At the RPBE//rev-vdW-DF2 level, the reaction HI* → H* + I* on Ru(0001) precovered with 1.3 PhEt per nm² (1.59 nm² cell, PhEt: ethylbenzene) shows an activation barrier from the adsorbed reactant of 0.22 eV and a reverse activation barrier from the separately adsorbed products of 2.40 eV.
At the r²SCAN level, an O atom (bonded to 3 In and 1 Zn; 3.56 Å from the defect) at an O vacancy with one H 3.5 Å away (charge -1; as H on metal; the missing O was bonded to 1 In and 3 Zn; the metals nearest to the vacant site are In at 1.6 Å, Zn at 1.9 Å, Zn at 2.6 Å, Zn at 2.6 Å and Zn at 3.0 Å) in a-InZnO (In:Zn = 1:5) (remark: such values missed their lab check; a learned potential made the glass; metals trap two of the electrons, and in HSE06 such forms are almost never as stable as charge +1; includes a lasting rearrangement of the glass) shows a quadrupole coupling C_Q of ¹⁷O of -1.56 MHz and a field-gradient asymmetry η of 0.78.
According to PW6B95-D3(BJ)//ωB97X-D3(BJ) (ωB97X-V for some structures), the gas-phase ligand exchange Ru(Me-amd)2(CO)2 + BCl3 → Ru(Me-amd)Cl(CO)2 + BCl2N(C(CH3)(NCH3))(CH3) (Me-amd: N,N'-dimethylacetamidinate) (remark: not checked against measurements) has a reaction enthalpy at 298 K of -31.9 kJ/mol.
At the rev-vdW-DF2 on r2SCAN+rVV10 geometries level, a single Nb atom adsorbed on a free-standing 1H-MoS2 monolayer containing one substitutional Re at one Mo site (remark: not checked against measurements; assumes that the spin changes freely) shows a barrier to pass through the sheet from where it lands of 1.23 eV.
According to a mean-field microkinetic model on rev-vdW-DF2 (worse than guessing on published processes), thermal ALD of ZrAl3 on Al-terminated D023-ZrAl3(110) from ZrCpCl3, then Al(CH3)2Cl, then H2 (doses: 10 Pa for 2 s then 100 Pa for 10 s then 100 Pa for 10 s, with 5 s purges) (remark: this model missed its lab check; the model has no sink for the precursor's carbon, so any that stays limits growth; no growth of ZrAl3, with solid ZrC favoured; that may be false, as this functional puts deposition too far uphill) has a net Al growth per cycle (100 °C) of 0.00 atoms/nm², a net Zr growth per cycle (100 °C) of 0.00 atoms/nm², a net Al growth per cycle (300 °C) of -0.054 atoms/nm², a net Zr growth per cycle (300 °C) of -0.018 atoms/nm², a net Al growth per cycle (400 °C) of -0.051 atoms/nm² and a net Zr growth per cycle (400 °C) of -0.017 atoms/nm².
According to optB86b-vdW, a GaSe-type Ga2SSe homobilayer with S-terminated inner faces and Se-terminated outer faces in AbbA BccB stacking, Ga pairs in the middle of each layer (sites labeled bottom to top, uppercase for anions and lowercase for cations) (remark: not checked against measurements; sensitive to the choice of valence shells) has an interlayer spacing between the facing atomic planes of 3.090 Å.
According to LAK on r2SCAN geometries, a Ga atom (bonded to 4 O at 1.83 to 1.88 Å) (the lower in coupling of 2 such) in a-GaZnO (Ga:Zn = 1:1) (defect-free quenched configuration #8) (remark: such values missed their lab check; a learned potential made the glass) has a quadrupole coupling C_Q of ⁷¹Ga of -8.1 MHz.
According to r2SCAN molecular dynamics, the recoil ejection of O from the surface of TiN(100) slab, bare before N was replaced by 2 O at 8.4 per nm² (single trajectory, O bonded to 3 Ti atoms of the slab and 0.21 Å lower than the highest atom, given 11.51 eV of kinetic energy along the outward normal, 0.71 nm² supercell, T = 0 K) has a rise of the O (at 4.63 fs) of 0.54 Å, a rise of the O (at 9.63 fs) of 1.07 Å, a rise of the O (at 14.37 fs) of 1.51 Å, a rise of the O (at 21.11 fs) of 2.03 Å, a rise of the O (at 29.07 fs) of 2.54 Å and a rise of the O (at 38.3 fs) of 3.04 Å.
At the DD-r2SCAN level, Co on Al's site in alpha-Al2O3 in R-3c (net spin 2 μB at charge 0 and 3 μB at charge -1, in a metastable form at charge 0) (remark: a lower electronic state was found; such values missed their lab check) shows a relaxation energy (charge 0, from the geometry of charge -1) of 1.37 eV, a Huang Rhys factor (charge 0, from the geometry of charge -1) of 20, an effective phonon energy (charge 0, along the 0/-1 configuration coordinate) of 61 meV, a relaxation energy (charge -1, from the geometry of charge 0) of 1.47 eV, a Huang Rhys factor (charge -1, from the geometry of charge 0) of 22 and an effective phonon energy (charge -1, along the 0/-1 configuration coordinate) of 59 meV.
At the LC-ωPBE-D3(BJ)/SMD//B3LYP-D4 level, the aqueous cleavage of the Al-N bond of Al(NH2)2(NH3)-NHAl(NH2)2(NH3) (a cluster model of AlN) by HF with H3O⁺ (3 further explicit waters, etchant at 1 mol/L, its parts already together, a path on which the metal first binds the new group) (remark: this method missed its lab check; the metal has fewer neighbors than in many solids, so may react far more easily than its film; the metal may hold too few waters; ωB97M-V's barriers on metals are below measured ones; forms with a further bridge, which can be much lower, were left out) shows a Gibbs energy barrier at 25 °C (largest rise from the reactants or any minimum reached first) of 78.6 kJ/mol and a log10 of the Eyring rate per bond in s⁻¹ (25 °C, 1 mol/L of preassociated etchant) of -1.0.
According to PBEsol ΔSCF on r2SCAN+rVV10 geometries, an O atom (in C9H21O3Ti; bonded to C and Ti, and to Mo of the surface) of reacted Ti(OiPr)4 (split into C9H21O3Ti (on Mo and O) and C3H7O (on Mo)) on Mo(110) surface with a 1/2 ML (2×1) oxygen overlayer in threefold sites (adsorption density 0.55 nm⁻²) (remark: not checked against measurements; other products may be lower) has a core-level O 1s binding-energy shift (relative to O bonded to C and Ti in gaseous Ti(OiPr)4, after adding the adsorbate-free surface's work function) of 0.06 eV.
At the r²SCAN level, an O atom (bonded to 2 In and 2 Zn; 3.87 Å from the defect) at interstitial H (charge +1; as a hydroxyl; nearest metals Ga at 2.4 Å, Zn at 2.5 Å, Ga at 2.7 Å, Zn at 2.8 Å and In at 2.9 Å) in a-In–Ga–Zn–O with cation ratio In:Ga:Zn = 1:1:2 (remark: not checked against measurements; a learned potential made the glass; without the cell's charged background, about 0.2 eV higher per unit of positive charge; with the core hole its sign may differ) shows an initial-state O 1s binding-energy shift (relative to its element's mean in the defect-free film) of 0.17 eV and an initial-state O 1s binding-energy shift (relative to the same atom without the defect) of 0.09 eV.